First-principles data

| crystal | symmetry | system | functional | remark | result |
|---|---|---|---|---|---|
| amorphous In-Ga-Zn oxide (In:Ga:Zn = 1:2:1) | - | O atom (neighbours In at 2.07 Å (which has 5 O), In at 2.09 Å (6 O), In at 2.12 Å (6 O)), defect-free, quenched sample 6, 1 eV broadening, energy scale calibrated to ZnO's measured peak | r2SCAN with a full core hole | not checked against measurements; a learned potential made the glass | oxygen K-edge photoabsorption cross section at peak 1 of 2 1.03 Mb; X-ray absorption cross-section σ at the 2nd of 2 O K-edge peaks 0.72 Mb |
| substitutional S (for Ni) at the NiAl/wurtzite-AlN (110)/(000-1) coincidence interface, AlN N-terminated | - | one solute atom per 0.93 nm², matched at 8:11 surface cells, rotated by 12.4°, AlN strained by 3.7% and -2.7% | RPBE | the same calculation in r2SCAN missed its lab check; an idealized interface, with no sites tried inside the AlN; the conductor would break within itself first | Rice-Wang strengthening energy per solute atom (positive = strengthening, negative = embrittling), solute remaining on the NiAl surface -0.72 eV |
| Cu substituting for Al at the coincidence interface of RuAl(110) with N-terminated TiN(111) | - | one solute atom per 1.64 nm², matched at 13:21 surface cells, rotated by 11.3°, TiN strained by 1.7% and -1.2% | r2SCAN | this method missed its lab check; an idealized interface, with no sites tried inside the TiN; the host has moments that may be an artifact; may not be fully relaxed | Rice-Wang strengthening energy per solute atom (positive = strengthening, negative = embrittling), solute remaining on the TiN surface 0.95 eV; areal change in work of separation caused by the solute (negative if embrittling), solute on the TiN fracture surface 0.09 J/m² |
| argutite (germanium oxide) | - | chromium at the germanium position, charge -1, spin 3/2, about D2h symmetry, nucleus: Cr with 6 O at 1.94 to 1.97 Å, part of the defect and with the most spin | r2SCAN on HSE06 geometries | - | site spin magnetisation (Voronoi-cell integration) 2.765 electrons |
| a-SiO2 surface at a coverage of 4.1 OH/nm² | - | band of the N-C stretch of CH3 bonded to N (mixed with the N-C stretch of CH2 bonded to C and N; the higher in wavenumber of 2 such; one mode per cell) at the reacting site before the step O-H* + O-Hf(NEtMe)3* → (O)2Hf(NEtMe)2* + HNEtMe (earlier: Hf(NEtMe)4 binds at O-H and loses NEtMe as HNEtMe), 1.5 nm² cell | rev-vdW-DF2 | not checked against measurements; one small patch, and a learned potential made the glass | IR intensity per cell with the field normal to the surface 0.6 km/mol |
| bare ZnO(10-10) in the wurtzite structure | - | ordered monolayer of the thiol C2H6S (R-SH → RS* + H*, R = ethyl, H* on a surface anion), 3.98 molecules per nm², 2 per cell | rev-vdW-DF2 | this kind of calculation missed its lab check; such changes were mostly too negative | ΔΦ (vacuum level shift, no band bending) -0.68 eV |
| interstitial O in amorphous In-Ga-Zn oxide (In:Ga:Zn = 2:1:2) | - | at a site where it rests at charge 0 as a peroxide ion, with O bonded to Zn at 1.99 Å, Zn at 2.05 Å, and O bonded to Ga at 2.10 Å, In at 2.24 Å, Zn at 2.25 Å | HSE06 | a learned potential made the glass; not checked against measurements, and a related check on crystals missed; a single hole may be bound too weakly; one site in one model | correlation energy U -1.35 eV |
| RhAl (CsCl prototype), Σ3 (112)[1-10] symmetric tilt grain boundary, S on Rh site | - | substituting for Rh 1.4 Å from the boundary plane, one solute atom per 0.87 nm² | r2SCAN | not checked against measurements | solute segregation energy, referenced to a substitutional site in bulk RhAl (negative values favour segregation) -1.40 eV |
| Al3Ru2 | I4/mmm | chemical (antisite) disorder, long-range order parameter 0.75, where 1 is ordered and 0 random, begun with parallel moments, atoms at rest, averaged over directions | r2SCAN + Kubo-Greenwood on PBEsol geometries | not checked against measurements; the true value may be far higher, owing to localization; some moments ended antiparallel, which may not be the lowest order; this functional tends to overestimate metals' moments; relaxed without spin | residual electrical resistivity of the up-spin subband alone (initial moments taken as spin up) 640 μΩ cm; spin-down residual resistivity (spin antiparallel to the initial moments) 660 μΩ cm |
| rock-salt MgO with 1 Al for Mg and 1 N for O in 16 formula units | - | lowest arrangement found, stress-free, space group I4mm, pseudocubic axes a ≤ b ≤ c | LDA | not checked against measurements; includes local shifts around the defects | average polar displacement of Mg along a 0.008 Å; mean polar displacement Δ_Mg along b 0.000 Å; mean polar off-centring of magnesium along the c axis 0.000 Å; P_ionic from formal oxidation states 0.6 μC/cm² |
| near-interface oxygen vacancy in a-La2O3/a-SiO2 | - | 6.1 Å into the amorphous La2O3 from interface 1, at a site bonded to 4 La, Fermi level at the VBM of amorphous La2O3, against O2 molecules | HSE06 | one site in one model; includes a wider rearrangement of the stack; not converged with the cell's size; not checked against measurements | formation energy for a defect charge of +1 2.12 eV |
| alpha-aluminium oxide | R-3c | hafnium at the aluminum position paired with gallium at the aluminum position, charge 0, spin 1/2, about C3 symmetry, nucleus: O with 4 Al at 1.86 to 1.99 Å, 4.95 Å from the atom with the most spin, mean of 3 alike | r2SCAN on HSE06 geometries | this charge is never the stable one | eQV_zz/h at the ¹⁷O nucleus 3.01 MHz; site spin magnetisation (Voronoi-cell integration) 0.004 electrons |